Calculated properties

Within rVV10, a sheet of CdGeSe3 (R3m) (2 layers) is found to have a mean nearest-neighbor separation of 2.716 Å, a separation of the outermost nuclei along the surface normal of 15.37 Å and a mean layer spacing of 8.829 Å. A 2D form of 3R-tantalum disulfide (thickness of 2 layers) was studied in PBE+D3(BJ), where its mean nearest-neighbor separation equals 2.470 Å, its separation of the outermost nuclei along the surface normal equals 9.127 Å and its mean layer spacing equals 5.984 Å. The (110) surface of CuScSe2 (I-42d) (4.0 Å film) was studied in DFT-PBEsol, where its mean nearest-neighbor separation equals 2.420 Å, its distance between the top and bottom atomic planes of the slab equals 2.065 Å and its minimum nearest-neighbour distance equals 2.384 Å. Within DFT-PBE, the (001) face of rocksalt yttrium nitride (Fm-3m, cubic) (film thickness 9.8 Å) is found to have a mean nearest-neighbor separation of 2.346 Å, a distance between the top and bottom atomic planes of the slab of 7.220 Å and a minimum nearest-neighbour distance of 2.338 Å. Within DFT-r2SCAN, the (11-20) surface of Na2PdC2 (P-3m1) (8.9 Å film) is found to have a mean nearest-neighbor separation of 1.896 Å, a distance between the top and bottom atomic planes of the slab of 6.454 Å and a minimum nearest-neighbour distance of 1.263 Å. Within rev-vdW-DF2, a 2D form of hexagonal BN (boron nitride) (P-6m2, hexagonal) (thickness of 3 layers) is found to have a mean nearest-neighbor separation of 1.449 Å, a separation of the outermost nuclei along the surface normal of 6.545 Å and a mean layer spacing of 3.272 Å. The (010) face of orthorhombic WNb (Cmmm, orthorhombic) (film thickness 4.6 Å) was studied in DFT-PBE, where its mean nearest-neighbor separation equals 2.682 Å, its distance between the top and bottom atomic planes of the slab equals 2.294 Å and its minimum nearest-neighbour distance equals 2.557 Å. Within DFT-PBE, the (10-11) face of rhombohedral PdIr (R-3m, rhombohedral) (film thickness 4.8 Å) is found to have a mean nearest-neighbor separation of 2.637 Å, a distance between the top and bottom atomic planes of the slab of 3.893 Å and a minimum nearest-neighbour distance of 2.574 Å. Within DFT-PBEsol, the (11-20) face of trigonal Sn2CuCo (P-3m1, trigonal) (film thickness 6.0 Å) is found to have a mean nearest-neighbor separation of 2.524 Å, a distance between the top and bottom atomic planes of the slab of 3.876 Å and a minimum nearest-neighbour distance of 2.506 Å. Within DFT-PBE, the (110) face of cubic PtLi2Sb (F-43m, cubic) (film thickness 9.0 Å) is found to have a mean nearest-neighbor separation of 2.633 Å, a distance between the top and bottom atomic planes of the slab of 7.368 Å and a minimum nearest-neighbour distance of 2.570 Å. Within DFT-r2SCAN, the (10-10) face of C14 Os2Sc (film thickness 4.5 Å) is found to have a mean nearest-neighbor separation of 2.595 Å, a distance between the top and bottom atomic planes of the slab of 2.988 Å and a minimum nearest-neighbour distance of 2.328 Å. Within DFT-PBE, the (001) face of B19 IrW (film thickness 9.7 Å) is found to have a mean nearest-neighbor separation of 2.708 Å, a distance between the top and bottom atomic planes of the slab of 7.814 Å and a minimum nearest-neighbour distance of 2.690 Å.